{"formula": "Ni2Si", "sg": "Pnma", "case": "Zr on Ni's site, the lowest of the inequivalent sites", "xc": "PBEsol on r²SCAN geometries", "remark": "not checked against measurements", "defect formation energy of dissolved Zr, chemical potentials fixed by bulk Zr and bulk Ni [eV]": 1.09}
{"formula": "orthorhombic molybdenum hemicarbide (Mo2C)", "sg": "Pbcn, orthorhombic", "case": "Li_{Mo} center", "xc": "DFT-r2SCAN", "remark": "not checked against measurements", "defect formation energy of dissolved Li, chemical potentials fixed by bulk Li and bulk Mo [eV]": 0.60}
{"formula": "tetragonal dititanium nitride (Ti2N)", "sg": "P4_2/mnm, tetragonal", "case": "Y_{Ti} center, rich limits from the elemental reference phases or the onset of spontaneous vacancy formation, neglecting secondary compound phases", "xc": "DFT-r2SCAN", "remark": "not checked against measurements", "solution energy of Y under Ti-rich conditions, relative to bulk Y [eV]": 2.02, "solution energy of Y under N-rich conditions, relative to bulk Y [eV]": -0.19}
{"formula": "NbB2", "sg": "P6/mmm", "case": "interstitial Na", "xc": "optB86b-vdW on r²SCAN geometries", "remark": "not checked against measurements; it pushes an atom of B off its site", "solution energy of Na relative to bulk Na [eV]": 11.30}
{"formula": "orthorhombic titanium disilicide (TiSi2)", "sg": "Fddd, orthorhombic", "case": "Be_{i} center", "xc": "DFT-r2SCAN", "remark": "not checked against measurements", "solution energy of Be relative to bulk Be [eV]": 0.90}
{"formula": "Sb interstitial in a-AlN", "case": "charge 0 e, most stable site in each amorphous cell, cell-averaged", "xc": "HSE06 on r²SCAN geometries", "remark": "not checked against measurements; a learned potential made the glass; charge or spin leaves the guest in some cells; the glass settled further in some cells", "formation energy with μ_Sb set to the energy of an isolated Sb atom [eV]": 0.68}
{"formula": "trigonal divanadium nitride (V2N)", "sg": "P-31m, trigonal", "case": "Pt_{N} center, most favorable crystallographically distinct site", "xc": "optB86b-vdW on r²SCAN geometries", "remark": "not checked against measurements", "heat of solution of platinum (references: bulk Pt, N2) [eV]": 6.48}
{"formula": "additional Sc atom in organosilicate glass (SiCOH) containing one CH3 group for every three Si", "case": "charge +1, Fermi level at the gap centre, ⟨lowest-energy site⟩ averaged over the simulation cells", "xc": "DFT-r2SCAN", "remark": "not checked against measurements; the glass is a bond-switching model", "solution energy referenced to bulk Sc [eV]": -0.42, "formation energy with μ_Sc set to the energy of an isolated Sc atom [eV]": -4.43}
{"formula": "trigonal Ni2Al3", "sg": "P-3m1, trigonal", "case": "Ru_{Ni} center, rich limits from the elemental reference phases or the onset of spontaneous vacancy formation, neglecting secondary compound phases", "xc": "PBEsol on r²SCAN geometries", "remark": "not checked against measurements", "solution energy of Ru under Ni-rich conditions, relative to bulk Ru [eV]": 0.65, "solution energy of Ru under Al-rich conditions, relative to bulk Ru [eV]": -0.90}
{"formula": "cubic trimolybdenum silicide (Mo3Si)", "sg": "Pm-3n, cubic", "case": "V_Mo–S complex, S with 6 Mo and 3 Si neighbors, incl. Mo vacancy formation, μ_S from H2S with H2 as product, μ_Mo from pure Mo", "xc": "RPBE on rescaled r²SCAN geometries", "remark": "not checked against measurements", "energy of solution ΔE_sol (ZPE not included) [eV]": 2.39, "solution energy including r2SCAN zero-point energy [eV]": 2.30}
{"formula": "orthorhombic zirconium disilicide (ZrSi2)", "sg": "Cmcm, orthorhombic", "case": "V_Si–P complex, lowest-energy Si site, P coordinated by 2 Si and 6 Zr, vacancy formation energy included, P from PH3 with H2 released, Si referenced to the pure element", "xc": "DFT-r2SCAN", "remark": "not checked against measurements", "energy of solution ΔE_sol (ZPE not included) [eV]": -0.08, "solution energy E_sol including zero-point energy [eV]": -0.27}
{"formula": "VN", "sg": "P-6m2", "case": "Ni on V's site", "xc": "RPBE on r²SCAN geometries", "remark": "not checked against measurements", "defect formation energy of dissolved Ni, chemical potentials fixed by bulk Ni and bulk V [eV]": 3.73}
{"formula": "Hf2Si2O5N2 glass", "case": "one H2 molecule, lowest-energy site in one cell, centered 2.58 Å from the nearest atom of the pristine glass, shortest contact H–O 2.39 Å", "xc": "r²SCAN+rVV10", "remark": "not checked against measurements; a learned potential made the glass", "solution energy (relative to the free gas, negative if bound) [eV]": -0.01, "ZPE correction to the solution energy [eV]": 0.09}
{"formula": "cubic titanium(III) nitride (TiN)", "sg": "Fm-3m, cubic", "case": "Y_{Ti} center", "xc": "PBEsol on r²SCAN geometries", "remark": "not checked against measurements", "defect formation energy of dissolved Y, chemical potentials fixed by bulk Y and bulk Ti [eV]": 1.67}
{"formula": "an extra Ru atom in amorphous CaMgSi2O6", "case": "charge 0, mean over cells' lowest sites", "xc": "HSE06 on r²SCAN geometries", "remark": "not checked against measurements; a learned potential made the glass", "formation energy with μ_Ru set to the energy of an isolated Ru atom [eV]": -1.67}
{"formula": "tetragonal iridium(IV) oxide (IrO2)", "sg": "P4_2/mnm, tetragonal", "case": "V_O–B complex, B next to 3 O, host Ir displaced off the lattice sites, including the vacancy's formation, B taken from α-rhombohedral B, removed O referred to the pure element", "xc": "PBEsol on rescaled r²SCAN geometries", "remark": "not checked against measurements", "energy of solution ΔE_sol (ZPE not included) [eV]": 2.57}
{"formula": "Na interstitial in a-W64B20N16", "case": "geometry-optimized from the largest cavities, site average", "xc": "RPBE on r²SCAN geometries", "remark": "not checked against measurements; a learned potential made the glass", "solution energy referenced to bulk Na [eV]": 2.79}
{"formula": "cubic zirconium(IV) carbide (ZrC)", "sg": "Fm-3m, cubic", "case": "V_Zr–O complex, O-Zr coordination number 5, off-lattice host C, incl. vacancy formation, μ_O from H2O with H2 as product, μ_Zr from the pure element", "xc": "RPBE on rescaled r²SCAN geometries", "remark": "not checked against measurements", "energy of solution ΔE_sol (ZPE not included) [eV]": 4.63, "solution energy including r2SCAN zero-point energy [eV]": 4.41}
{"formula": "an extra Y atom in organosilicate glass (SiCOH) with one methyl group to each Si", "case": "charge +2, Fermi level at mid-gap, mean over cells' lowest sites", "xc": "DFT-r2SCAN", "remark": "not checked against measurements; the glass is a bond-switching model", "solution energy referenced to bulk Y [eV]": 1.24, "formation energy with μ_Y set to the energy of an isolated Y atom [eV]": -2.87}
{"formula": "W2C", "sg": "P-31m", "case": "Ta on W's site, rich limits set by the pure elements or spontaneous vacancies, ignoring other compounds", "xc": "DFT-r2SCAN", "remark": "not checked against measurements", "solution energy of Ta under W-rich conditions, relative to bulk Ta [eV]": -1.18, "solution energy of Ta under C-rich conditions, relative to bulk Ta [eV]": -1.22}
{"formula": "cubic cobalt monosilicide (CoSi)", "sg": "P2_13, cubic", "case": "P_{i} center, P replaces Si, displaced Si sits on a Co site, displaced Co goes off-lattice (lowest-energy site), 6 Co/2 Si neighbours, vs. gas-phase P2", "xc": "RPBE on rescaled r²SCAN geometries", "remark": "not checked against measurements", "energy of solution ΔE_sol (ZPE not included) [eV]": 4.62, "solution energy including r2SCAN zero-point energy [eV]": 4.67}
{"formula": "W interstitial in a-Al3O3N", "case": "charge +2, Fermi level at the gap centre, ⟨lowest-energy site⟩ averaged over the simulation cells", "xc": "DFT-r2SCAN", "remark": "not checked against measurements; a learned potential made the glass; the glass settled further in some cells", "solution energy referenced to bulk W [eV]": 4.99, "formation energy with μ_W set to the energy of an isolated W atom [eV]": -2.94}
{"formula": "hexagonal tantalum disilicide (TaSi2)", "sg": "P6_222, hexagonal", "case": "Nb_{Si} center", "xc": "RPBE on r²SCAN geometries", "remark": "not checked against measurements", "defect formation energy of dissolved Nb, chemical potentials fixed by bulk Nb and bulk Si [eV]": 1.92}
{"formula": "cubic zirconium(III) nitride (ZrN)", "sg": "Fm-3m, cubic", "case": "Ge_{N} center, rich limits from the elemental reference phases or the onset of spontaneous vacancy formation, neglecting secondary compound phases", "xc": "RPBE on r²SCAN geometries", "remark": "not checked against measurements", "solution energy of Ge under Zr-rich conditions, relative to bulk Ge [eV]": 2.71, "solution energy of Ge under N-rich conditions, relative to bulk Ge [eV]": 4.68}
{"formula": "Si30B8O72 model of borosilicate glass with four B for every 15 Si", "case": "one HF molecule, lowest-energy site in one cell, centered 2.69 Å from the nearest atom of the pristine glass, shortest contact H–O 1.75 Å", "xc": "r²SCAN on r²SCAN+rVV10 geometries", "remark": "not checked against measurements; the glass is a bond-switching model", "solution energy (relative to the free gas, negative if bound) [eV]": -0.39}
{"formula": "hexagonal vanadium aluminium carbide (V2AlC)", "sg": "P6_3/mmc, hexagonal", "case": "Au_{V} center", "xc": "DFT-r2SCAN", "remark": "not checked against measurements", "defect formation energy of dissolved Au, chemical potentials fixed by bulk Au and bulk V [eV]": 3.25}
{"formula": "Ge interstitial in a-Ni50Ta50", "case": "geometry-optimized from the largest cavities, site average", "xc": "DFT-r2SCAN", "remark": "not checked against measurements; a learned potential made the glass", "solution energy referenced to bulk Ge [eV]": -0.04, "E_sol at the saddle point of the easiest hop, referenced to bulk Ge [eV]": 1.21}
{"formula": "cubic vanadium metal (V)", "sg": "Im-3m, cubic", "case": "F_{i} center, lowest-energy site, F coordinated by 6 V, relative to gas-phase F2", "xc": "r²SCAN+rVV10 on rescaled r²SCAN geometries", "remark": "not checked against measurements; run without spin, though r2SCAN would give the crystal moments", "energy of solution ΔE_sol (ZPE not included) [eV]": -2.59, "solution energy including r2SCAN zero-point energy [eV]": -2.55}
{"formula": "RhAl", "sg": "Pm-3m", "case": "Ag on Al's site, rich limits set by the pure elements or spontaneous vacancies, ignoring other compounds", "xc": "optB86b-vdW on r²SCAN geometries", "remark": "not checked against measurements", "solution energy of Ag under Rh-rich conditions, relative to bulk Ag [eV]": 0.16, "solution energy of Ag under Al-rich conditions, relative to bulk Ag [eV]": 1.89}
{"formula": "hexagonal dipalladium silicide (Pd2Si)", "sg": "P-62m, hexagonal", "case": "Pt_{Si} center, most favorable crystallographically distinct site", "xc": "PBEsol on r²SCAN geometries", "remark": "not checked against measurements", "defect formation energy of dissolved Pt, chemical potentials fixed by bulk Pt and bulk Si [eV]": 2.53}
{"formula": "cubic nickel disilicide (NiSi2)", "sg": "Fm-3m, cubic", "case": "Hf_{Ni} center", "xc": "PBEsol on r²SCAN geometries", "remark": "not checked against measurements", "defect formation energy of dissolved Hf, chemical potentials fixed by bulk Hf and bulk Ni [eV]": 3.40}
{"formula": "Ti interstitial in a-Zr41Si11N48", "case": "geometry-optimized from the largest cavities, site average", "xc": "RPBE on r²SCAN geometries", "remark": "not checked against measurements; a learned potential made the glass; an estimate, as the glass settled further at some sites", "solution energy referenced to bulk Ti [eV]": -0.34}